Calculated properties

Compound, Symmetry, Functional, Result
In7Se10, R32, r²SCAN+rVV10, hole mass (in the ab plane) 4.1 m_e; hole mass (along c) 4.6 m_e
C4H12Br4CuN2, "C2/c, monoclinic", r²SCAN+rVV10, hole mass (along c) 2.9 m_e; hole mass (along b) 38 m_e
YGaSe2, R-3m, r²SCAN+rVV10, hole mass (in the ab plane) 0.25 m_e; hole mass (along c) 0.17 m_e
BaF4, "R-3m, rhombohedral", r²SCAN, hole mass (in the ab plane) 25 m_e; hole mass (along c) 0.37 m_e
C12H12CoN8O2, P21/c, r²SCAN+rVV10, hole mass (along c) 1.9 m_e; hole mass (along b) 4.0 m_e
Cl3FMn2, "C2/m, monoclinic", r²SCAN+U+rVV10, hole mass (along b) 0.85 m_e; hole mass (at 14° from a) 44 m_e
C14H19BO4, "P21, monoclinic", r²SCAN+rVV10, hole mass (along b) 19 m_e
Cu2FeGeS4, "I-42m, tetragonal", r²SCAN, hole mass (in the ab plane) 2.5 m_e; hole mass (along c) 2.9 m_e
CrLiO6Y2, "P21/c, monoclinic", r²SCAN+U, hole mass (at 11° from a) 3.0 m_e; hole mass (at 11° from the normal to the ab plane) 3.3 m_e; hole mass (along b) 6.2 m_e
AcNaO2, "I41/amd, tetragonal", r²SCAN, hole mass (in the ab plane) 0.82 m_e; hole mass (along c) 8.3 m_e
AgP2S6Y, "P-31c, trigonal", r²SCAN+rVV10, hole mass (in the ab plane) 2.5 m_e; hole mass (along c) 3.2 m_e
Na3Pr2Se6Sm, "C2/m, monoclinic", r²SCAN+rVV10, hole mass (normal to the ab plane) 0.66 m_e; hole mass (along b) 1.6 m_e; hole mass (along a) 1.6 m_e